Calculated properties

PBE0-D3(BJ)/SMD//B3LYP-D4 predicts that Sn–O bond cleavage in SnF<sub>3</sub>-OSn(OH)<sub>3</sub> (a cluster model of SnO<sub>2</sub>) by HF<sub>2</sub>⁻ in aqueous solution (3 additional explicit H₂O, etchant at 1 mol L⁻¹, path starting with binding of the new group at the metal center) (remark: this method missed its lab check; the change with temperature is unreliable; the metal has fewer neighbors than in many solids, so may react far more easily than its film; the metal may hold too few waters; ωB97M-V's barriers on metals are below measured ones; forms with a further bridge, which can be much lower, were left out) has a per-bond log10 TST rate (rate in s⁻¹) for 1 M etchant at T = 80 °C of 0.0.
DD-PBE0 on HSE06 geometries predicts that Ga on Hf's site next to N on O's site in HfZrO4 (Pc) (polar orthorhombic phase, Hf and Zr in alternate (001) planes, charge -1, spin 1/2, on the O site with 2 Hf and 1 Zr at a mean 2.11 Å, about C1 symmetry, nucleus: N with 1 Ga at 1.95 Å, 1 Hf at 2.22 Å and 1 Zr at 2.25 Å, part of the defect and with the most spin) (remark: this charge is never the stable one) has an a<sub>iso</sub>(¹⁴N) of 23.1 MHz, a ¹⁴N dipolar HFCC A<sub>dip</sub> (A∥ = A<sub>iso</sub> + 2A_dip) of 38.2 MHz, a quadrupolar coupling constant C<sub>Q</sub> for nitrogen-14 of 5.32 MHz and an integrated spin magnetization in the atom's Voronoi volume of 0.868 electrons.
HISS gives a Ge dangling bond (backed by three O) with added Br near the interface of GeO2 on Ge(001) (3.6 Å into the amorphous GeO2 from interface 2) (remark: one site in one model; a nearby site is lower; a lower state of another sort isn't counted; the site was built around H, so may be tight; a lower structure may be missing; not checked against measurements) a passivation reaction energy referenced to molecular Br<sub>2</sub> (E<sub>F</sub> at Ge mid-gap, negative = exothermic) of -1.72 eV and an E(products) − E(reactants) for passivation by HBr yielding 1/2 H<sub>2</sub>, with ε<sub>F</sub> at germanium midgap of -1.16 eV.
r2SCAN+rVV10 gives the Mo(110)/double-layer graphene coincidence interface containing Al (one solute in every 1.12 nm², 16:22 surface cells coincident, 6.2° twist, graphene lattice strained by -0.1% and -2.6%) (remark: not checked against measurements; an idealized interface, with no sites tried inside the graphene) a free-surface segregation energy from a substitutional site in bulk Mo (negative if bound) (solute on the graphene fracture surface) of 3.35 eV.
HSE06 on r2SCAN geometries predicts that an O atom (bonded to 2 In and 2 Ga at 2.00 to 2.28 Å) in amorphous indium-gallium oxide (1:2 In:Ga) (defect-free quenched configuration #4) (remark: such values missed their lab check; a learned potential made the glass) has a ¹⁷O quadrupole coupling C_Q (eQV_zz/h) of 2.91 MHz.
rev-vdW-DF2 with HSE06 band edges gives Ga-site W in ordered Ga<sub>0.75</sub>Al<sub>0.25</sub>P (P-43m) (ordered compound, μ<sub>i</sub> set to the pure elements) (remark: not checked against measurements) a formation energy (E<sub>F</sub> = E<sub>g</sub>/2) of 3.24 eV and a preferred defect charge q with the electron chemical potential at mid-gap of 0.00 e.
r2SCAN predicts that an O atom (bonded to 4 Ga; 2.97 Å from the defect) at interstitial H (charge -1; as H on metal; nearest metals Ga at 1.6 Å, Ga at 2.0 Å, Ga at 2.7 Å, Ga at 2.9 Å and Ga at 2.9 Å) in Ga<sub>2</sub>O<sub>3</sub> in the amorphous state (remark: such values missed their lab check; a learned potential made the glass; usually not the lowest form at this charge) has a ¹⁷O quadrupole coupling C_Q (eQV_zz/h) of 1.66 MHz and an asymmetry parameter η of the electric field gradient tensor of 0.87.
r2SCAN predicts that the complex formed by Zr-site Sc and Zr-site Sc in monoclinic zirconia (lowest-energy structure taken separately for each charge) (remark: the pair may not be bound; not checked against measurements) has a lowest principal value of the elastic dipole tensor for q = -2, E<sub>F</sub> = E<sub>VBM</sub> (positive = expansive) of -3.3 eV, a second-largest principal value of the elastic dipole tensor P<sub>ij</sub> at q = -2 with the Fermi level at the valence band edge (positive sign for expansion) of -2.4 eV and a maximum eigenvalue of the elastic dipole tensor P<sub>ij</sub> for q = -2 and E<sub>F</sub> = E<sub>VBM</sub> (positive = expansive) of 6.0 eV.
r2SCAN+rVV10 gives the reaction HCl(g) → HCl(surface, split or whole) on rearranged form of amorphous SiO2 with free OH, after adsorbing 0.7 HCl per nm² (1.45 nm² cell) (remark: not checked against measurements; a rebuilt layer, which a real surface needn't reach; its edge-sharing tetrahedra may be unusually reactive; one patch of a glass that a learned potential made) a mean reaction energy between zero coverage and this coverage of -2.08 eV.
r2SCAN+rVV10 gives initially clean monoclinic WO<sub>3</sub>(001) with 1.8 HCl per nm² adsorbed (cell area 1.08 nm²) a mean net atomic charge (Bader) of added H with 1 O neighbors of 0.64 e and a r(H-O), average bond length for added H atoms bonded to 1 O of 0.978 Å.
HSE06 on r2SCAN geometries gives an O atom (bonded to 2 In and 2 Zn; 3.51 Å from the defect) at an O vacancy holding one H (charge -1; as H on metal; the missing O was bonded to 5 Zn; nearest metals Zn at 1.8 Å, Zn at 1.9 Å, Zn at 2.1 Å, Zn at 2.2 Å and Zn at 2.3 Å) in amorphous In-Zn oxide (In:Zn = 1:2) (remark: such values missed their lab check; a learned potential made the glass; it may ionize in a larger cell; metals trap two of the electrons, and in HSE06 such forms are almost never as stable as charge +1) a ¹⁷O quadrupole coupling C_Q (eQV_zz/h) of -3.82 MHz.
r2SCAN predicts that cobalt monosilicide (P2<sub>1</sub>3) (B20 structure, tensile strain along [110] with all other stress components zero) has a spacing of the Co-Co neighbours stretched most by the load at 12.5% strain in tension of 3.059 Å, a spacing of the Co-Co neighbours stretched most by the load at 13.2% strain in tension of 3.094 Å and a spacing of the Co-Co neighbours stretched most by the load at 15% strain in tension of 3.222 Å.
TASK gives the carbon interstitial (C_i) in the vicinity of the Si(001)–SiO<sub>2</sub> interface (structural model 2) (1.3 Å deep in the Si from interface 1, bonds to 3 Si at charge +1 vs. 3 Si at charge -2) (remark: one site in one model; one charge is only metastable; includes a wider rearrangement of the stack; the defect moves or rebonds away from this site; the same calculation in HSE06 missed its lab check) an E(+1/0) − E<sub>V</sub>, with E<sub>V</sub> of Si of -0.40 eV.
rev-vdW-DF2 gives H<sub>2</sub> adsorbed on the (211) face of iridium after preadsorption of 2.2 C5H4CH3 groups per nm² (A = 1.82 nm²) (remark: it may split as it lands) an intra-adsorbate H–H bond length of 0.76 Å.
PBEsol ΔSCF on r2SCAN+rVV10 geometries predicts that a C atom (bonded to 3 H and C; C-C 1.53 Å) of intact adsorbed acetylacetone (enol) on hydroxylated wurtzite ZnO(0001), with 5.6 bridging OH per nm² (coverage 0.92 per nm²) (remark: not checked against measurements; the slab has an unscreened polarization field; at best metastable, as a reacted form is lower; a bond of the surface opens) has a C 1s chemical shift ΔE<sub>b</sub> against C with 3 H and one C as neighbours (the heavy one at 1.49 Å) in acetylacetone vapour of -3.08 eV.
r2SCAN predicts that Ta at an Ru site in a-Ru<sub>50</sub>Ti<sub>50</sub> (unweighted average over sites) (remark: not checked against measurements; a learned potential made the glass; sites were chosen for an easy hop of the host's atom) has a solute–vacancy binding energy for an adjacent Ru vacancy (positive = attraction) of -0.24 eV.